Formula	Space group	Case	measured	Method	Remark	Result
Al7CoCu6	P2/m	+1.5% isotropic strain within the (001) plane	-	DFT (r2SCAN)	-	lattice parameter along the a axis 6.666 angstrom; lattice constant b 2.940 angstrom; lattice parameter c 9.183 angstrom; density ρ 5.850 g cm⁻³; avg. NN distance rNN 2.517 angstrom; shortest Cu–neighbor distance in the first coordination shell 2.530 angstrom
O4Pb2Ti	I4/mmm	-	-	DFT (PBEsol)	-	atomic volume 14 Å^3/atom
C16H11ClO	P1	uniaxial [010] strain of +2.25%	-	r2SCAN+D3(BJ)	-	reciprocal of the direction-averaged inverse hole effective mass 2.949 m_0; E(ε) − E(0) 0.111 meV per atom; uniaxial stress σ (positive in tension) 0.201 GPa
Be2SSe	I-42d	-3% biaxial strain in (100), no Poisson relaxation	-	hybrid DFT (HSE06)	doubtful	electron effective mass 0.33 m_0
CrIr3	P63/mmc	-	-	DFT (PBEsol)	-	atomic volume 13 Å^3/atom
KCNS	Pbcm	+3% uniaxial strain along [100], other dimensions held	-	DFT (PBEsol)	-	E(ε) − E(0) 1.413 meV per atom; uniaxial stress σ (positive in tension) 0.846 GPa
AgAuCo4Zr6	I4/mmm	ε = +1% along [001], all other strain components zero	-	DFT (PBEsol)	-	density of states within about 0.4 eV of the Fermi energy 1.124 states/eV per atom; E(ε) − E(0) 0.997 meV per atom; uniaxial stress σ (positive in tension) 1.913 GPa
Hf2Si4TaTi	Pmmm	uniaxial [100] strain of -0.75%	-	DFT (r2SCAN)	-	density of states within about 0.2 eV of the Fermi energy 0.488 states/eV per atom; E(ε) − E(0) 0.441 meV per atom; uniaxial stress σ (positive in tension) -1.286 GPa
PbBiAsSe5	P-1	-	-	r2SCAN+rVV10	-	reciprocal of the direction-averaged inverse hole effective mass 0.737 m_0
Ba2MnNbO6	Fm-3m	spins ferromagnetic	-	AM05	-	net magnetic moment μ 0.4 μB per atom
CsHSi	P21/m	-	-	DFT (PBEsol)	-	transverse wave speed cT in a polycrystalline solid 1.410 km/s; Debye characteristic temperature from elastic data 159.1 K
L10 FeNi	P4/mmm	uniaxial [100] strain of +3%	unstrained Fe0.5Ni0.5 (alloy, Fm-3m): saturation moment per atom 1.56 μB (single crystal, 300 K, disordered, volume magnetization)	DFT (r2SCAN)	not the ground state	net magnetic moment μ 0.1 μB per atom